DFT results

HSE06 gives a W_Hf-Ga_Hf pair in HfZrO4 in Pc, no. 7 (polar orthorhombic phase, Hf and Zr in alternate (001) planes, charge -1, spin 1, about C1 symmetry, nucleus: O with 1 Ga at 2.07 Å, 1 W at 2.17 Å and 2 Zr at 2.17 to 2.31 Å, 2.17 Å from the atom with the most spin) a Fermi contact hyperfine coupling a_iso of ¹⁷O of -1.05 MHz, an axial component of the ¹⁷O hyperfine tensor, (A∥ − A_iso)/2 of -2.35 MHz, an e²qQ/h for ¹⁷O of -1.95 MHz, a η of 0.41, an integrated spin magnetization in the atom's Voronoi volume of 0.044 electrons and an integrated p spin density inside the atomic PAW sphere of 0.008 electrons.
PBEsol on HSE06 geometries gives an O_i-Ti_Hf pair in o-HfO2 in Pca21, no. 29 (charge +1, spin 1/2, about C1 symmetry, nucleus: O with 1 O at 1.31 Å, 1 Ti at 2.05 Å and 1 Hf at 2.25 Å, part of the defect, 1.31 Å from the atom with the most spin) (remark: this charge is never the stable one; the electron may be partly the host's own) a Fermi contact hyperfine coupling a_iso of ¹⁷O of -14.6 MHz, an axial component of the ¹⁷O hyperfine tensor, (A∥ − A_iso)/2 of -56.1 MHz, an e²qQ/h for ¹⁷O of -13.1 MHz and an integrated spin magnetization in the atom's Voronoi volume of 0.325 electrons.
DD-PBE0 on HSE06 geometries predicts that Mn on Zr's site in monoclinic ZrO2 in P21/c (charge +2, spin 1/2, about C1 symmetry, nucleus: O with 1 Mn at 2.00 Å and 3 Zr at 2.21 to 2.64 Å, 2.0 Å from the atom with the most spin) (remark: the ground state is unsure; may be spin-contaminated) has a Fermi contact hyperfine coupling a_iso of ¹⁷O of 14.1 MHz, an axial component of the ¹⁷O hyperfine tensor, (A∥ − A_iso)/2 of -11.3 MHz, an e²qQ/h for ¹⁷O of -3.13 MHz and an integrated spin magnetization in the atom's Voronoi volume of -0.076 electrons.
HSE06 gives a Mg_Al-Ge_Al pair in α-Al2O3 in R-3c, no. 167 (charge -1, spin 1/2, about C3 symmetry, nucleus: O with 4 Al at 1.83 to 2.00 Å, 4.22 Å from the atom with the most spin, mean of 3 alike) (remark: this charge is never the stable one) a Fermi contact hyperfine coupling a_iso of ¹⁷O of -6.31 MHz, an axial component of the ¹⁷O hyperfine tensor, (A∥ − A_iso)/2 of -0.81 MHz, an e²qQ/h for ¹⁷O of 2.19 MHz, a η of 0.81, an integrated spin magnetization in the atom's Voronoi volume of 0.005 electrons and an integrated s spin density inside the atomic PAW sphere of 0.001 electrons.